## the gas-phase abstraction TiI4 + GeH3 → TiI3 + GeH3I
r2SCAN-D4//ωB97X-D3(BJ) results
remark: the same calculation in ωB97M-V missed its lab check on transition metals' reaction enthalpies
enthalpy change of the reaction at 298 K: -22.6 kJ/mol

## the gas-phase protolysis Mo(OH)3Cl + H2O → Mo(OH)4 + HCl
CCSD(T)//ωB97X-D3(BJ) results
remark: the same calculation in ωB97M-V missed its lab check on transition metals' reaction enthalpies
enthalpy change of the reaction at 298 K: 72.5 kJ/mol

## homogeneous gas reaction in which ReF₆ and Al(CH₃)₂Cl swap ligands to yield ReClF₅ and Al(CH₃)₂F
ωB97M-V//ωB97X-D3(BJ) results
remark: not checked against measurements; strong spin-orbit coupling is left out
enthalpy change of the reaction at 298 K: -11.1 kJ/mol
reaction free energy ΔG at 100 °C and 1 bar: -15.2 kJ/mol
reaction free energy ΔG at 200 °C and 1 bar: -16.1 kJ/mol
reaction free energy ΔG at 300 °C and 1 bar: -17.0 kJ/mol
reaction free energy ΔG at 400 °C and 1 bar: -17.8 kJ/mol

## gas-phase ligand exchange MoCp2Cl2 + AlH3 → MoHCpCl2 + AlH2Cp
PW6B95-D3(BJ)//ωB97X-D3(BJ) results
remark: not checked against measurements
enthalpy change of the reaction at 298 K: 43.9 kJ/mol

## gas-phase protolysis Ru(C2H5)Cp(CO)2 + HBr → RuCpBr(CO)2 + C2H6
PW6B95-D3(BJ)//ωB97X-D3(BJ) results
remark: the same calculation in ωB97M-V missed its lab check on transition metals' reaction enthalpies
enthalpy change of the reaction at 298 K: -126.8 kJ/mol

## the gas-phase ligand exchange Si(OCH3)4 + Zn(C2H5)2 → Si(CH2CH3)(OCH3)3 + Zn(C2H5)(CH3O)
PBE0-D3(BJ)//ωB97X-D3(BJ) results
remark: not checked against measurements
enthalpy change of the reaction at 298 K: 43.4 kJ/mol

## silylation channel of the gas-phase VOCl₃ + SiH₂Cl₂ reaction leading to VO(SiHCl₂)Cl₂ + HCl
PW6B95-D3(BJ)//ωB97X-D3(BJ) results
remark: not checked against measurements; a species has a lower, rearranged form
enthalpy change of the reaction at 298 K: 99.3 kJ/mol

## homogeneous gas reaction in which SiHCl₂CH₂CH₃ and Zn(C₂H₅)₂ swap ligands to yield SiCl₂(CH₂CH₃)₂ and ZnH(C₂H₅)
PBE0-D3(BJ)//ωB97X-D3(BJ) results
remark: not checked against measurements
enthalpy change of the reaction at 298 K: -42.7 kJ/mol

## homogeneous gas-phase protolytic reaction between SiF₄ and H₂O₂ producing SiF₃OOH and HF
r2SCAN-D4//ωB97X-D3(BJ) results
enthalpy change of the reaction at 298 K: 51.8 kJ/mol

## homogeneous gas-phase protolytic reaction between SiH₃N(CH₃)₂ and H₂O₂ producing SiH₃OOH and HN(CH₃)₂
CCSD(T)//ωB97X-D3(BJ) results
enthalpy change of the reaction at 298 K: -32.0 kJ/mol

## the gas-phase oxidative addition RhCl3 + H2O → RhH(OH)Cl3
ωB97M-V//ωB97X-D3(BJ) results
remark: this method missed its lab check on transition metals' reaction enthalpies; a ground state's spin is unsure; a species has a lower, rearranged form
enthalpy change of the reaction at 298 K: 131.0 kJ/mol
reaction free energy ΔG at 100 °C and 1 bar: 181.4 kJ/mol
reaction free energy ΔG at 200 °C and 1 bar: 194.6 kJ/mol
reaction free energy ΔG at 300 °C and 1 bar: 207.4 kJ/mol
reaction free energy ΔG at 400 °C and 1 bar: 220.0 kJ/mol

## the gas-phase ligand exchange MoHCl4 + AlH3 → MoH2Cl3 + AlH2Cl
CCSD(T)//ωB97X-D3(BJ) results
remark: not checked against measurements
enthalpy change of the reaction at 298 K: -120.5 kJ/mol

## the gas-phase insertion Ti(CH3)Cl3 + SiF2 → Ti(SiF2CH3)Cl3
PBE0-D3(BJ)//ωB97X-D3(BJ) results
remark: the same calculation in ωB97M-V missed its lab check on transition metals' reaction enthalpies
enthalpy change of the reaction at 298 K: -146.6 kJ/mol

## homogeneous gas reaction in which VCl₄ and SiH(CH₃)₃ swap ligands to yield VHCl₃ and SiCl(CH₃)₃
PBE0-D3(BJ)//ωB97X-D3(BJ) results
remark: not checked against measurements
enthalpy change of the reaction at 298 K: 20.2 kJ/mol

## the gas-phase oxidative addition Rh(EtCp) + Cl2 → Rh(EtCp)Cl2
r2SCAN-D4//ωB97X-D3(BJ) results
remark: the same calculation in ωB97M-V missed its lab check on transition metals' reaction enthalpies
enthalpy change of the reaction at 298 K: -506.0 kJ/mol

## gas-phase ligand exchange Ir(Me-amd)(CO)2 + AlCl3 → IrCl(CO)2 + Al(Me-amd)Cl2, Me-amd: N,N'-dimethylacetamidinate
PW6B95-D3(BJ)//ωB97X-D3(BJ) results
remark: not checked against measurements
enthalpy change of the reaction at 298 K: -7.0 kJ/mol

## the gas-phase silylation SiH2I2 + Si2Cl6 → SiHI2SiCl3 + SiHCl3
PBE0-D3(BJ)//ωB97X-D3(BJ) results
remark: not checked against measurements
enthalpy change of the reaction at 298 K: -10.5 kJ/mol

## homogeneous gas reaction in which GeCl₃CH₃ and Al(CH₃)₃ swap ligands to yield GeCl₂(CH₃)₂ and Al(CH₃)₂Cl
PW6B95-D3(BJ)//ωB97X-D3(BJ) results
remark: not checked against measurements
enthalpy change of the reaction at 298 K: -101.6 kJ/mol

## homogeneous gas-phase protolytic reaction between SnHCl₃ and H₂ producing SnH₂Cl₂ and HCl
PW6B95-D3(BJ)//ωB97X-D3(BJ) results
enthalpy change of the reaction at 298 K: 68.9 kJ/mol

## homogeneous gas-phase protolytic reaction between SiHBr₃ and H₂ producing SiH₂Br₂ and HBr
PW6B95-D3(BJ)//ωB97X-D3(BJ) results
enthalpy change of the reaction at 298 K: 76.1 kJ/mol

## homogeneous gas-phase protolytic reaction between GeH₄ and CH₃C(O)OH producing GeH₃OC(CH₃)(O) and H₂
PBE0-D3(BJ)//ωB97X-D3(BJ) results
enthalpy change of the reaction at 298 K: -16.9 kJ/mol

## protonolysis reaction In(CH₃)₃ + HN(CH₃)₂ → In(N(CH₃)₂)(CH₃)₂ + CH₄ in the gas phase
r2SCAN-D4//ωB97X-D3(BJ) results
enthalpy change of the reaction at 298 K: -52.8 kJ/mol

## the gas-phase protolysis GaClF2 + HCl → GaCl2F + HF
r2SCAN-D4//ωB97X-D3(BJ) results
enthalpy change of the reaction at 298 K: -28.3 kJ/mol

## gas-phase protolysis SiH(CH3)3 + CH3C(O)OH → SiH(CH3)2(OC(CH3)(O)) + CH4
CCSD(T)//ωB97X-D3(BJ) results
enthalpy change of the reaction at 298 K: -103.8 kJ/mol